Calculated properties

formula & symmetry & system & theory & remark & result \\
\hline
sinoite (Si₂N₂O) & - & substitutional aluminum impurity at the silicon site complexed with a substitutional phosphorus impurity at the silicon site (Al_Si–P_Si), +1 charge state, S = 1/2, symmetry close to C1 & PBEsol on HSE06 geometries & - & integrated spin density summed over all Al sites 0.00 electrons; integrated spin density summed over all N sites 0.90 electrons; integrated spin density summed over all O sites 0.11 electrons; integrated spin density summed over all P sites 0.00 electrons; integrated spin density summed over all Si sites 0.00 electrons \\
antipolar Pbca-HfO₂ with 3.12% of the host cations replaced by magnesium and 1.56% of the oxygen sites left vacant to compensate & - & epitaxially strained to the (001) plane of the polar phase at +2% biaxial strain, in its own lowest-energy orientation, single Hf₃₁MgO₆₃ SQS & r²SCAN+rVV10 & - & Q_Bader(Mg), mean 1.77 e; Q_Bader(Hf), mean 2.73 e; Q_Bader(O), mean -1.37 e \\
amorphous SiO2 on amorphous InGaZnO4 (model 2) & - & added N atom (bonded to 1 H at 1.01 Å and 2 Si at 1.69 to 1.70 Å; 5.9 Å into the amorphous SiO2 from the other interface) at an O vacancy with added NH (charge 0; 6.3 Å into the amorphous SiO2 from the interface) in a stack & PBEsol ΔSCF on HSE06 geometries & atoms' shifts narrowly missed their lab check; one small model of the interface & N 1s peak position (binding energy, amorphous InGaZnO₄ VBM at zero, calibrated to one experimental peak) 396.73 eV \\
cubic ZrN & Fm3̄m & randomly distributed substitutional S on N sites, N-site fraction 6%, overall site fraction 2.9/100, no phonons, direction-averaged & LDA + Kubo-Greenwood on PBEsol geometries & - & residual resistivity ρ0 9.1 μΩ·cm; residual resistivity per unit defect concentration 3.2 μΩ cm per % of sites \\
ordered Hf₀.₅Zr₀.₅O₂ & Pc & substitutional silicon impurity at the hafnium site complexed with a substitutional silicon impurity at the hafnium site (Si_Hf–Si_Hf), polar orthorhombic phase, Hf and Zr in alternate (001) planes, charge -1, spin 1/2, about C1 symmetry, nucleus: Si with 4 O at 1.66 to 1.70 Å, part of the defect, 3.55 Å from the atom with the most spin & HSE06 & this charge is never the stable one & spin density integrated over the atom's Voronoi cell 0.001 electrons \\
bare Mo(110) & - & F atom (bonded to Ta, and to Mo of the surface; one of 3 alike) of intact adsorbed TaF5, coverage 0.89 per nm² & RPBE ΔSCF on r²SCAN+rVV10 geometries & not checked against measurements; partly dissociated, with a bond stretched by over 18% & ΔEB(F 1s) + Φ(adsorbate-free surface), relative to the average over 5 F bonded to Ta in gaseous TaF₅ -3.54 eV \\
N(CH₃)₃ adsorbed on Al/Cu-terminated θ-CuAl₂(101) & - & - & detailed balance with unit sticking on rev-vdW-DF2 & this method missed its lab check on binding energies & log10 of the desorption rate constant in s⁻¹ at 200 °C 6.4; log10 of the desorption rate constant in s⁻¹ at 300 °C 8.1; log10 of the desorption rate constant in s⁻¹ at 400 °C 9.3 \\
N,H-codoped tetragonal ZrO₂ (P42/nmc) with anion-site fractions of 3.12% N and 3.12% H & - & Zr₃₂O₆₀N₂H₂ periodic cell, no epitaxial constraint, relaxed lattice & HSE06 on r²SCAN+rVV10 geometries & not checked against measurements & theoretical electronic band gap (counting any defect levels) 4.75 eV \\
amorphous SiO₂ surface with 4.1 OH groups per nm² & - & band of the O-H stretch of hydrogen-bonded OH bonded to Si (the lower in wavenumber of 2 such; one mode per cell) at the reacting site before the step (O)2Hf(NEtMe)2* + H2O → (O)2Hf(NEtMe)(OH)* + HNEtMe (earlier: Hf(NEtMe)4 binds at O-H and loses NEtMe as HNEtMe, then the grafted group loses NEtMe as HNEtMe to another O-H), lateral cell size 1.5 nm² & rev-vdW-DF2 & one small patch, and a learned potential made the glass & average bond length for the stretching mode 0.989 Å \\
diamond cubic Si & Fd3̄m & substitutional gold atom complexed with a manganese interstitial defect (Au_Si–Mnᵢ), spin state with total moment 4 μB for defect charge 0 and 5 μB for defect charge -1 & DD-r²SCAN & such values missed their lab check & relaxation energy in charge state 0, from the equilibrium geometry of charge state -1 0.09 eV; S (q = 0, from the q = -1 geometry) 4.5; effective vibrational quantum ħΩ at charge 0 along the generalized coordinate Q between charge states 0 and -1 20 meV; relaxation energy in charge state -1, from the equilibrium geometry of charge state 0 0.08 eV; S (q = -1, from the q = 0 geometry) 4.4; effective vibrational quantum ħΩ at charge -1 along the generalized coordinate Q between charge states 0 and -1 19 meV \\
surface-fluorinated monoclinic HfO₂(001) bearing 7.6 bridging fluorine atoms per square nanometer & - & P atom (bonded to 3 H, and to Hf of the surface) of intact adsorbed PH3, coverage = 0.95/nm2 & HSE06 ΔSCF on r²SCAN+rVV10 geometries & not checked against measurements; one of several forms of this termination; the surface is metastable, as it has a lower form & ΔEB(P 2p3/2) relative to P bound to 3 H in PH₃(g) 0.19 eV \\
amorphous In-Ga mixed oxide with a molar In-to-Ga ratio of 2:1 & - & In atom (bonded to 5 O at 2.07 to 2.32 Å), defect-free quenched configuration #5 & LAK on r²SCAN geometries & such values missed their lab check, which had only other elements; a learned potential made the glass & ¹¹⁵In C_Q 143 MHz \\
clean Ir(111) surface & - & C atom (in C2H5; bonded to 2 H and C, and to Ir of the surface; one of 2 alike) of reacted GaEt3 (split into C2H5Ga (on Ir) and 2 × C2H5 (on Ir)), coverage = 0.98/nm2 & r²SCAN ΔSCF on r²SCAN+rVV10 geometries & not checked against measurements; other products may be lower & core-level C 1s binding-energy shift (relative to C bonded to 2 H, C and Ga in gaseous GaEt3, after adding the adsorbate-free surface's work function) -0.96 eV; initial-state part of the C 1s shift (relative to C bonded to 2 H, C and Ga in gaseous GaEt3, after adding the adsorbate-free surface's work function) 1.70 eV; final-state (screening) part of the C 1s shift (relative to C bonded to 2 H, C and Ga in gaseous GaEt3, after adding the adsorbate-free surface's work function) -2.66 eV \\
Ge(111) with a monolayer of H (one on each outermost Ge atom) & - & etch step (*Ge)GeBr3 + HCl(g) → *GeH + GeBr3Cl(g) (HCl breaking the last Ge-Ge back bond), periodic slab with a lateral area of 1.25 nm² & HSE06-D3(BJ)//r²SCAN+rVV10 & its k-points omit Γ, so the gap may be too wide & lowest unoccupied energy level of the slab relative to vacuum after the reaction step and removal of any gaseous product -3.06 eV \\
(2×1)-O/W(110) with 1/2 ML of O at 3-fold sites & - & reaction TiCl4 → TiCl3* + Cl* (dissociative adsorption), 1.13 nm² slab cell & r²SCAN+rVV10 & - & ZPE(adsorbed state before reaction) − ZPE(separated reactants) 0.01 eV; ΔE_ZPE of the product state, referenced to the separated reactants 0.03 eV \\
ZB InP & - & substitutional arsenic impurity at the indium site (As_In), charge +1, spin 1/2, about Td symmetry, nucleus: P with 1 As at 2.47 Å and 3 In at 2.60 Å, with the most spin, mean of 4 alike & PBEsol on HSE06 geometries & - & spin density integrated over the atom's Voronoi cell 0.151 electrons \\
O interstitial near the amorphous Al₂O₃/amorphous InGa₃Zn₂O₈ interface & - & in amorphous Al₂O₃, 2.4 Å away from interface 1, relaxed coordination 3 × Al + 1 × O in charge state 0 and 4 × Al in charge state -2 & HISS & one site in one model; the same calculation in HSE06 missed its lab check & thermodynamic transition level ε(0/-2) relative to the valence band maximum of amorphous InGa₃Zn₂O₈ 2.96 eV \\
gas-phase protolysis Rh(EtCp)(chd) + HI → Rh(chd)I + EtCpH & - & EtCpH: 1-ethylcyclopentadiene, chd: 1,3-cyclohexadiene & transition-state theory with Eckart tunneling on ωB97M-V//ωB97X-D3(BJ) & this method missed its lab check on rates & log₁₀ of the second-order rate constant (cm³ molecule⁻¹ s⁻¹) in the infinite-pressure limit at 100 °C -22.2; log₁₀ of the second-order rate constant (cm³ molecule⁻¹ s⁻¹) in the infinite-pressure limit at 200 °C -20.4; log₁₀ of the second-order rate constant (cm³ molecule⁻¹ s⁻¹) in the infinite-pressure limit at 300 °C -19.3; log₁₀ of the second-order rate constant (cm³ molecule⁻¹ s⁻¹) in the infinite-pressure limit at 400 °C -18.4 \\
Sc-doped ZnO (P63mc, 1.39% of Zn sites substituted, 5.9×10²⁰ cm⁻³) & - & periodic charge-neutral doping, pristine r2SCAN lattice constants, SOC not included & LAK on r²SCAN geometries & not checked against measurements & free-electron count per dopant 1 \\
the reaction TiCpCl3* → TiCpCl2* + Cl* on Al-terminated γ-TiAl(110) precovered with 6.6 H per nm² & - & 1.37 nm² cell & r²SCAN+rVV10//rev-vdW-DF2 & the same calculation in rev-vdW-DF2 missed its lab check on clean surfaces' barriers; the energy of spin polarization is rev-vdW-DF2's; counts from the reactant's rearranged layer; the top may be too high, as its layer is in a higher form than the reactant's; the slab's lower magnetic state isn't used & apparent activation barrier, referenced to the gas-phase reactant -1.78 eV \\
Cu(111) clean surface & - & reaction C5H5* + H* → CpH (ligand's removal by adsorbed hydrogen; following CpH → C5H5* + H*), 0.88 nm² slab cell & rev-vdW-DF2//r²SCAN+rVV10 & not checked against measurements & ΔE‡ 1.03 eV; reverse barrier from the adsorbed products 0.63 eV; overall activation energy, largest rise from any state to a later one, with desorption included 1.03 eV \\
O interstitial near the amorphous HfO₂/amorphous InGa₃Zn₂O₈ interface & - & 1.0 Å into the amorphous InGa3Zn2O8 from interface 2, bonded to 1 Hf + 1 In + 2 O at charge +2, bonded to 2 Hf + 1 In at charge -2, Fermi level at the VBM of amorphous InGa3Zn2O8, against O2 molecules & r²SCAN & one site in one model; the defect moves or rebonds away from this site; not converged with the cell's size; not checked against measurements & formation energy of the -2 charge state 2.81 eV \\
theta-Al2O3 & C2/m & Hf on Al's site next to Si on Al's site, charge -1, spin 1/2, on the Al site with 4 O at a mean 1.77 Å and the Al site with 6 O at a mean 1.93 Å, about Cs symmetry, nucleus: O with 4 Al at 1.81 to 1.99 Å, 4.21 Å from the atom with the most spin, mean of 2 alike & HSE06 & - & Np↑ − Np↓ in the atom's PAW sphere 0.007 electrons \\
reaction TaCp(NH)(CO)2* → TaCp(CO)2* + NH* on N-terminated ε-TaN(10-11) & - & - & RPBE//rev-vdW-DF2 & this method puts whole depositions too far uphill; a pose with a barely broken bond is lower & reaction energy relative to isolated adsorbed species, without coadsorbate interactions -0.48 eV \\
S on O's site near the interface of amorphous HfO2 on monolayer WS2 & - & 3.0 Å into the amorphous HfO2 from interface 1, at a site bonded to 3 Hf, Fermi level at the VBM of monolayer WS2, against orthorhombic S8 and O2 molecules & HISS & one site in one model; includes a wider rearrangement of the stack; not converged with the cell's size; not checked against measurements & formation energy of the +4 charge state 0.23 eV; formation energy of the +3 charge state 2.19 eV; formation energy of the +2 charge state 2.35 eV \\
the reaction RuCl4* → RuCl3* + Cl* on Ru/Si-terminated CsCl-type RuSi(110) precovered with 6.2 Cl per nm² & - & 0.97 nm² cell & harmonic transition-state theory on r²SCAN+rVV10//rev-vdW-DF2 & the same calculation in rev-vdW-DF2 missed its lab check on clean surfaces' barriers; the surface itself rearranges; the layer rearranges into a higher form than its reference, and a lower one may exist; an adsorbed state may be short-lived; the saddle has no imaginary mode on a rigid slab; the search may have missed a lower arrangement of the layer; may be too fast, as any rise to the separated fragments isn't counted; may be bound too weakly, as this method favours another spin & log₁₀ of the forward rate constant kf (s⁻¹) at 200 °C 11.1; log₁₀ of the forward rate constant kf (s⁻¹) at 300 °C 11.4; log₁₀ of the forward rate constant kf (s⁻¹) at 400 °C 11.6 \\
tetragonal ordered AlSb₀.₅As₀.₅ & P4̄m2 & substitutional cobalt impurity at the aluminum site (Co_Al), ordered alloy, at the chemical-potential limit that minimizes the defect formation energy, μ_Co = -0.6 eV and μ_Al = -0.47 eV referenced to the elements & r²SCAN+rVV10 with HSE06 band edges & not checked against measurements & charge-state +2 formation energy (EF at the VB maximum) 2.57 eV; charge-state 0 formation energy (EF at the VB maximum) 2.08 eV; charge-state -1 formation energy (EF at the VB maximum) 2.63 eV; charge-state -2 formation energy (EF at the VB maximum) 4.34 eV; midgap formation energy 1.97 eV \\
hydrogen interstitial defect in amorphous In-Ga-Zn oxide of metal composition In:Ga:Zn = 1:1:4 & - & model 4 (156 atoms/cell) & HSE06 + transition-state theory with r²SCAN prefactors & a learned potential made the glass; the activation energy is too high, to judge by measurements & log D (base 10, D in cm²/s) at 100 °C with EF pinned at the CBM and trapping in the -1 charge state -14.5; log D (base 10, D in cm²/s) at 200 °C with EF pinned at the CBM and trapping in the -1 charge state -11.9; log D (base 10, D in cm²/s) at 300 °C with EF pinned at the CBM and trapping in the -1 charge state -10.2 \\
gaseous ZrS2 & - & name: zirconium disulfide & binary-encounter-Bethe (BEB) theory on G0W0 levels//ωB97X-D3(BJ) & not checked against measurements & total EI cross section (70 eV) 15.0 Å²; total EI cross section (100 eV) 13.7 Å²; total EI cross section (200 eV) 10.1 Å²; total EI cross section (500 eV) 5.57 Å²; total EI cross section (1000 eV) 3.30 Å² \\
the reaction Rh(acac)* → Rh* + acac* on Rh(100) & - & acac: acetylacetonate & RPBE//rev-vdW-DF2 & the barrier may be too low, as DFT didn't follow the whole path & activation energy from the adsorbed reactant 0.85 eV \\
HCl adsorbed on N-precovered (5.4 nm⁻²) Si-terminated CoSi₂(111) & - & simulation cell of 1.12 nm² in the surface plane & rev-vdW-DF2 & the surface itself rearranges; the layer rearranges into a lower form than its reference; an adsorbed state may be short-lived; only a state on top of the layer, and a chemisorbed one may have been missed; may include a further rebuilding of the surface; the layer is metastable & net QTAIM charge on the adsorbate -0.08 e; adsorbate-induced work function change 0.33 eV; highest unscaled harmonic adsorbate frequency ω_max 2511 1/cm \\
first saddle point on the reaction path for Ga–O bond rupture by HCl in water-solvated Ga(OH)F(H₂O)-OGa(OH)₂(H₂O) (cluster model for Ga₂O₃) & - & 3 further explicit waters, etchant at 1 mol/L, its parts already together, a path on which the metal first binds the new group; at this point: Ga-Cl forms & B3LYP-D4/C-PCM & - & imaginary frequency magnitude 60 1/cm; forming bond–leaving group bond angle 75 ° \\